Simulation summary

[rev-vdW-DF2//r²SCAN+rVV10] clean Ru(0001), reaction [C4H9S]* + Ru(dmpd)2 → dmpd* + [C4H9S]Ru(dmpd) (Ru(dmpd)2 = bis(2,4-dimethylpentadienyl)ruthenium) at a full inhibitor layer of butanethiol (bound by BuSH → C4H9S* + ½ H2; 5.7 per nm²), less one molecule per cell,, 1.57 nm² supercell (remark: not checked against measurements; from a constrained structure, not a true saddle): transition-state energy relative to the separated reactants = 6.07 eV, ΔE‡ (from the adsorbed state) = 6.65 eV
[r²SCAN+rVV10] amorphous SiO2 with 4.1 OH/nm², reaction [C2H3O2]* + Hf(MeCp)2Me(OMe) → Me* + [C2H3O2]Hf(MeCp)2(OMe) (Hf(MeCp)2Me(OMe) = methoxo(methyl)bis(methylcyclopentadienyl)hafnium) at a full inhibitor layer of acetic acid (bound by AcOH + OH* → C2H3O2* + H2O; 3.4 per nm²), less one molecule per cell,, 1.45 nm² supercell (remark: not checked against measurements; an unconfirmed saddle; one patch of a glass that a learned potential made; the slab has a lower form): transition-state energy relative to the separated reactants = 1.05 eV, ΔE‡ (from the adsorbed state) = 2.13 eV
[optB88-vdW//r²SCAN+rVV10] amorphous Si3N4 surface with 4.3 NH2 nm⁻² and 4.3 NH nm⁻², reaction [C2H2N3]* + Hf(NMe2)4 → NMe2* + [C2H2N3]Hf(NMe2)3 (Hf(NMe2)4 = tetrakis(dimethylamido)hafnium) at a full inhibitor layer of 1,2,4-triazole (bound by triazole + NH2* → C2H2N3* + NH3; 3.4 per nm²), less one molecule per cell,, 1.16 nm² supercell (remark: not checked against measurements; its edge-sharing tetrahedra may be unusually reactive; one patch of a glass that a learned potential made; the slab has a lower form): transition-state energy relative to the separated reactants = 0.49 eV, ΔE‡ (from the adsorbed state) = 1.94 eV, energy of the adsorbed products relative to the separated reactants = -1.75 eV, overall energy change of reaction from isolated reactants to isolated products = -0.75 eV